Simulation summary

Compound & System & Theory & Remark & Result \\
\hline
CH3-functionalized a-SiO2 with 4.1 Si-CH3 sites per nm² & C atom (in CH3; bonded to 3 H, and to Si of the surface) of reacted AlMe3 (split into C2H6Al (on O) and CH3 (on Si)), coverage = 0.69/nm2 & r2SCAN+rVV10 & one small patch, and a learned potential made the glass; other products may be lower & shortest C-H bond distance 1.09 Å; largest bond length d(C–H) 1.10 Å; adsorbate–surface C–Si bond length 1.86 Å; height h above the top non-H atom of the adsorbate-free slab -0.5 Å \\
pristine Mo(110) & C atom (bonded to 3 H and C) of intact adsorbed SiMe3(OEt), coverage = 0.89/nm2 & r2SCAN+rVV10 & - & shortest C-H bond distance 1.09 Å; largest bond length d(C–H) 1.10 Å; bond length d(C-C) 1.51 Å; height h above the top non-H atom of the adsorbate-free slab 3.5 Å \\
clean (110) surface of RuAl & C atom (in CH3; bonded to 3 H, and to 2 Ru of the surface) of reacted SiHMe3 (split into C2H6Si (on Ru), H (on Ru) and CH3 (on Ru)), coverage = 1.00/nm2 & r2SCAN+rVV10 & other products may be lower & shortest C-H bond distance 1.09 Å; largest bond length d(C–H) 1.18 Å; minimum C–Ru bond distance to the substrate 2.20 Å; longest C–Ru bond length to the surface 2.35 Å; height h above the top non-H atom of the adsorbate-free slab 2.0 Å \\
a-HfO2 (6.7 OH/nm²) & C atom (in C8H25N4Zr; bonded to 3 H and N; one of 8 alike) of reacted Zr(NMe2)4 (turned into C8H25N4Zr (with H from the slab, on Hf and O)), coverage = 0.84/nm2 & r2SCAN+rVV10 & one small patch, and a learned potential made the glass; other products may be lower & shortest C-H bond distance 1.09 Å; largest bond length d(C–H) 1.10 Å; r(C-N) 1.45 Å; height h above the top non-H atom of the adsorbate-free slab 2.9 Å \\
(0001) face of ruthenium with 25% of its hcp hollows filled by oxygen in a 2×2 superstructure & C atom (bonded to 3 H and N; one of 2 alike) of intact adsorbed SiH3(NMe2), coverage = 0.99/nm2 & r2SCAN+rVV10 & at best metastable, as a reacted form is lower & shortest C-H bond distance 1.09 Å; largest bond length d(C–H) 1.10 Å; r(C-N) 1.49 Å; height h above the top non-H atom of the adsorbate-free slab 1.9 Å \\
pristine W(110) & C atom (bonded to 3 H and N; one of 2 alike) of intact adsorbed SiMe3(NMe2), coverage = 0.88/nm2 & r2SCAN+rVV10 & - & shortest C-H bond distance 1.09 Å; largest bond length d(C–H) 1.11 Å; r(C-N) 1.48 Å; height h above the top non-H atom of the adsorbate-free slab 2.9 Å \\
(0001) face of beta-Si3N4 bearing 6.0 NH2 and 6.0 NH species per square nanometre & C atom (in C6H18HfN3; bonded to 2 H, N and C; one of 2 alike) of the adsorbed product of the step N-Hf(NEtMe)3* + NH3 → N-Hf(NH2)(NEtMe)2* + HNEtMe (earlier: Hf(NEtMe)4 binds at N-H and loses NEtMe as HNEtMe), coverage = 0.67/nm2 & r2SCAN+rVV10 & the product may have lower forms & shortest C-H bond distance 1.09 Å; largest bond length d(C–H) 1.10 Å; r(C-N) 1.45 Å; bond length d(C-C) 1.53 Å; height h above the top non-H atom of the adsorbate-free slab 2.8 Å \\
hydroxylated monoclinic ZrO2(-111), with 4.5 bridging OH per nm² & C atom (in C6H17N2OZr; bonded to 3 H and N; one of 2 alike) of the adsorbed product of the step O-Zr(NEtMe)3* + H2O → O-Zr(NEtMe)2(OH)* + HNEtMe (earlier: Zr(NEtMe)4 binds at O-H and loses NEtMe as HNEtMe), coverage 0.75 per nm² & r2SCAN+rVV10 & the product may have lower forms & shortest C-H bond distance 1.09 Å; largest bond length d(C–H) 1.10 Å; r(C-N) 1.48 Å; height h above the top non-H atom of the adsorbate-free slab 1.6 Å \\
hydroxylated α-Al2O3(0001) (15.3 bridging OH/nm²) & C atom (in C4H10Ga; bonded to 2 H, C and Ga; one of 2 alike) of the adsorbed product of the step O-H* + GaEt3 → O-GaEt2* + C2H6, coverage = 0.73/nm2 & r2SCAN+rVV10 & the product may have lower forms & shortest C-H bond distance 1.09 Å; largest bond length d(C–H) 1.10 Å; bond length d(C-C) 1.53 Å; r(C-Ga) 1.99 Å; height h above the top non-H atom of the adsorbate-free slab 2.7 Å \\
p(2×2) asymmetric-dimer reconstruction of clean Si(100) & C atom (bonded to 3 H and Si; one of 6 alike) of intact adsorbed SiMe3(NHSiMe3), coverage = 0.85/nm2 & r2SCAN+rVV10 & at best metastable, as a reacted form is lower & shortest C-H bond distance 1.09 Å; largest bond length d(C–H) 1.10 Å; r(C-Si) 1.85 Å; height h above the top non-H atom of the adsorbate-free slab 1.0 Å \\